First-principles data

Crystal	Symmetry	Case	Method	Remark	Result
NiSi	Pnma	substitutional F on the Si site	r2SCAN	-	relaxation volume in a 192-site supercell 1.5 Å^3; distance from the point-defect atom to the closest nickel atom 2.00 angstrom; distance of the F defect atom from the centre of its site 0.62 angstrom; Bader charge of the F defect atom -0.75 e
InAs	F$\bar{4}$3m	As-site O at the (111) ISF, charge +1	r2SCAN (VASP)	not checked against measurements; uncertain by about 0.005 eV from the potential step across the fault	dopant segregation energy at the site closest to the fault plane, taken from the side of the polar fault with the lower dopant energy, negative values meaning segregation is favored -0.001 eV; dopant segregation energy at the most favorable site near the fault, taken from the side of the polar fault with the lower dopant energy, negative values meaning segregation is favored -0.013 eV
(0001) face of ruthenium with 25% of its hcp hollows filled by oxygen in a 2×2 superstructure	-	Si atom (in Cl4Si2; bonded to 2 Cl and Si, and to 2 Ru of the surface) of reacted Si2Cl6 (split into Cl4Si2 (on O and Ru) and 2 × Cl (on Ru)), coverage 0.99 per nm²	PBEsol ΔSCF on r2SCAN+rVV10 geometries	its lab check passed, but had no case like this; other products may be lower	Si 2p3/2 XPS peak position on a Fermi-referenced binding-energy scale calibrated with one measured line 100.65 eV
HCl adsorbed on 4H-SiC(0001), with one H on each top Si atom	-	coverage 1.02 per nm², intact	r2SCAN+rVV10	-	adsorbate charge state from Bader charge analysis (net charge, electron gain negative) -0.02 e; VL shift upon adsorption 0.39 eV
gas-phase ligand exchange Rh(CH2CHCHCH2)Cp + AlCl3 → Rh(CH2CHCHCH2)Cl + AlCpCl2	-	-	ωB97X-D3(BJ)	-	distance between the Rh and C atoms of the reacting bond in the first reactant 2.20 angstrom; MBO(Rh–C) for the reacting bond in the first reactant 1.89; Hirshfeld atomic charge on rhodium in reactant 1 0.34 e; reacting Al-Cl bond distance in reactant 2 2.07 angstrom; second-reactant Mayer bond order for the Al–Cl bond that undergoes reaction 1.27; q$_{Hirshfeld}$(Al) in reactant 2 0.54 e
(0001)-oriented wurtzite AlN between short-circuited (110)-oriented RuAl electrodes	-	8 cation planes thick, CsCl-type RuAl strained to fit the film, abrupt single-domain model	PBEsol on r2SCAN+rVV10 geometries	not checked against measurements; the electrode is strained by up to 6.2%; an electrode reconstructed	E$_{z}$ in the film (+z along the out-of-plane polarization) 1.7 MV/cm
In-Ga-Zn oxide (amorphous, 3:1:2 metal atomic ratio)	-	O atom (bonded to 3 In and 1 Zn at 2.02 to 2.32 Å), defect-free, quenched sample 5	HSE06 on r2SCAN geometries	such values missed their lab check; a learned potential made the glass	nuclear quadrupole coupling constant C_Q of ¹⁷O 1.94 MHz
aqueous reaction H3PO4 + Zn(OH)(OGa(OH)2(H2O))(H2O)2 → Zn(OH)(OP(O)(OH)2)(H2O)2 + Ga(OH)3(H2O)	-	undissociated molecules at 1 mol/L in pure water, no explicit solvent	PBE0-D3(BJ)/SMD//B3LYP-D4	checked against only a few measurements	Gibbs free energy change for the reaction at 25 °C -5.7 kJ mol⁻¹
monoclinic polymorph of ZrO$_{2}$ (space group P21/c)	-	clamped to the polar phase's (001) plane at -3% biaxial strain, in its own lowest orientation	r2SCAN+rVV10	-	density ρ 6.085 g cm⁻³; effective polar phonon frequency 376 cm^-1
gas-phase reaction SiH2(CH3)2 → C2H6 + SiH2	-	-	rev-vdW-DF2//PBE0-D3(BJ)	not checked against measurements	enthalpy change for the reaction at 298 K 263.2 kJ mol⁻¹
antiparallel bilayer of BN in Ab Ba stacking	-	sites lettered from the bottom, anions in capitals	rev-vdW-DF2	not checked against measurements	in-plane rigid-layer mode frequency 33.5 cm^-1; LB mode frequency (rigid-layer approximation) 85.3 cm^-1
a single Ir adatom at a B step (with a triangular microfacet) of Rh(111)	-	-	transition-state theory on r2SCAN+rVV10 with PBEsol's prefactor	this method missed its lab check on barriers; the adatom is metastable, as it's lower once it enters or rearranges the surface; the slab's magnetism may be an artefact	single-path rate of terrace migration by hopping at 25 °C 7.5e+07 s⁻¹; single-path rate of terrace migration by hopping at 100 °C 5.8e+08 s⁻¹; single-path rate of terrace migration by hopping at 250 °C 6.1e+09 s⁻¹; single-path rate of terrace migration by hopping at 400 °C 2.2e+10 s⁻¹